Q: What does RPBE//rev-vdW-DF2 give for Ru(CH2CHCHCH2)(PhEt) adsorbed on Ru(10-11) (PhEt: ethylbenzene) (remark: the same calculation in rev-vdW-DF2 missed its lab check on binding energies)?
A: The Gibbs free energy change on adsorption (harmonic) at 200 °C and 10 Pa is -0.66 eV, the Gibbs free energy change on adsorption (harmonic) at 300 °C and 10 Pa is -0.36 eV and the Gibbs free energy change on adsorption (harmonic) at 400 °C and 10 Pa is -0.07 eV.

Task: estimate the optB88-vdW//rev-vdW-DF2 result for the AlCl/Rh(111) adsorption system (remark: the same calculation in rev-vdW-DF2 missed its lab check on binding energies).
Answer: Gibbs free energy change on adsorption (harmonic) at 200 °C and 10 Pa -2.12 eV, Gibbs free energy change on adsorption (harmonic) at 300 °C and 10 Pa -1.88 eV and Gibbs free energy change on adsorption (harmonic) at 400 °C and 10 Pa -1.65 eV

Task: estimate the optB88-vdW//rev-vdW-DF2 result for the SiCl$_{3}$CH$_{3}$/Mo(110) adsorption system (remark: the same calculation in rev-vdW-DF2 missed its lab check on binding energies).
Answer: Gibbs free energy change on adsorption (harmonic) at 200 °C and 10 Pa 0.46 eV, Gibbs free energy change on adsorption (harmonic) at 300 °C and 10 Pa 0.70 eV and Gibbs free energy change on adsorption (harmonic) at 400 °C and 10 Pa 0.93 eV

Q: What does rev-vdW-DF2 give for HI adsorbate on the silicon-terminated (112) face of tetragonal-phase MoSi$_{2}$ (remark: this method missed its lab check on binding energies; some starts fell apart, so it may be short-lived)?
A: The Gibbs free energy change on adsorption (harmonic) at 200 °C and 10 Pa is 0.72 eV, the Gibbs free energy change on adsorption (harmonic) at 300 °C and 10 Pa is 0.92 eV and the Gibbs free energy change on adsorption (harmonic) at 400 °C and 10 Pa is 1.13 eV.